DFT results

CdHgZn2S4 in I-42m (cell parameters taken from MgHgZn2S4) was studied in DD-r²SCANH, where its computed minimum direct band gap equals 2.482 eV.
Within PBEsol, Ag3TeO4F in P-43m (remark: without LO-TO splitting) is found to have an ω_max(Γ) of 699 1/cm.